We ran PBEsol on monoclinic ordered Mg₀.₅Zn₀.₅O in Cm, No. 8 (+2% biaxial strain in the (100) plane, other dimensions held) and found that its hole effective mass (harmonic mean over directions) is 0.946 m0, its strain-induced change in total energy is 8.630 meV per atom and its average in-plane stress (tensile positive) is 5.622 GPa.

When rhombohedral magnesium silicon nitride in R3m, No. 160 (-1.5% biaxial strain in the (0001) plane) is calculated with AM05 (remark: doubtful), the hole effective mass (harmonic mean over directions) is 0.850 m0.

When tetragonal Ba₂ZrPbO₆ in I4/m, No. 87 is calculated with MS2 (remark: doubtful), the hole effective mass (harmonic mean over directions) is 2.557 m0.

When rhombohedral ordered MgSn₀.₅Ge₀.₅O₃ in R3, No. 146 (-0.8% uniaxial strain along [1-100]) is calculated with vdW-DF-C09 (remark: doubtful), the hole effective mass (harmonic mean over directions) is 1.786 m0.

When trigonal GaScO₃ in P3m1, No. 156 is calculated with r2SCAN, the hole effective mass (harmonic mean over directions) is 1.057 m0.

When rhombohedral ordered Sn₀.₂Si₀.₈C in R3m, No. 160 (+0.75% biaxial strain in the (10-10) plane) is calculated with GFN1-xTB (tight binding), the hole effective mass (harmonic mean over directions) is 1.161 m0, the strain-induced change in total energy is 1.772 meV per atom and the average in-plane stress (tensile positive) is 3.202 GPa.

We ran rev-vdW-DF2 on orthorhombic ordered W₀.₇₅Mo₀.₂₅SeTe in Pmm2, No. 25 (-3% uniaxial strain along [001]) (remark: doubtful) and found that its hole effective mass (harmonic mean over directions) is 0.573 m0.

When trigonal yttrium orthoaluminate in P3m1, No. 156 is calculated with PBEsol, the hole effective mass (harmonic mean over directions) is 1.277 m0.